[GGA-PBE] Au (Fm-3m), (001) surface, 12.5 Å film: mean distance to the nearest neighbour = 2.924 Å, distance between the film's outermost nuclei = 10.32 Å, shortest distance between two atoms = 2.918 Å
[GGA-PBEsol] AuAg, (11-20) film, about 7 Å thick, with Zn for the outermost Ag: mean distance to the nearest neighbour = 2.671 Å, height between the outermost atoms = 5.492 Å, distance from a replaced site to the nearest atom of the rest of the film = 2.627 Å
[GGA-PBEsol] Cd2SSe (R3m), (11-20) surface, 8.4 Å film: mean distance to the nearest neighbour = 2.501 Å, distance between the film's outermost nuclei = 6.955 Å, shortest distance between two atoms = 2.457 Å
[GGA-PBEsol] silver(I) selenide (Cmcm), (1 0 0) surface, 9.2 Å film: mean distance to the nearest neighbour = 2.532 Å, distance between the film's outermost nuclei = 7.813 Å, shortest distance between two atoms = 2.485 Å
[GGA-PBEsol] GeO4Si (Pmn21), (1 0 0) surface, 8.3 Å film: mean distance to the nearest neighbour = 1.762 Å, distance between the film's outermost nuclei = 7.569 Å, shortest distance between two atoms = 1.668 Å
[GGA-PBEsol] lanthanum yttrium oxide (P21/m), (0 1 0) surface, 7.5 Å film: mean distance to the nearest neighbour = 2.212 Å, distance between the film's outermost nuclei = 6.055 Å, shortest distance between two atoms = 2.092 Å
[GGA-PBEsol] Ti2CN (P4/mmm), (110) surface, 6.4 Å film: mean distance to the nearest neighbour = 2.075 Å, distance between the film's outermost nuclei = 4.374 Å, shortest distance between two atoms = 2.005 Å
[PBE+D3(BJ)] MoO4W (Cm), 2D sheet, 2 layers: mean distance to the nearest neighbour = 2.030 Å, height between the outermost atoms = 7.482 Å, mean spacing of the layers = 5.019 Å
[GGA-PBEsol] GeMoSi3W (Amm2), (0 1 0) surface, 4.6 Å film: mean distance to the nearest neighbour = 2.531 Å, distance between the film's outermost nuclei = 2.932 Å, shortest distance between two atoms = 2.497 Å
[GGA-PBE] BrClTi (P4/nmm), (1 0 0) surface, 9.2 Å film: mean distance to the nearest neighbour = 2.622 Å, distance between the film's outermost nuclei = 7.761 Å, shortest distance between two atoms = 2.523 Å
[GGA-PBE] L21 InMnNi2, (1 1 0) surface, 6.4 Å film: mean distance to the nearest neighbour = 2.540 Å, distance between the film's outermost nuclei = 4.856 Å, shortest distance between two atoms = 2.471 Å
[GGA-PBE] AsBi4ITe4 (C2/m), (0 1 0) surface, 8.7 Å film: mean distance to the nearest neighbour = 2.910 Å, distance between the film's outermost nuclei = 7.967 Å, shortest distance between two atoms = 2.833 Å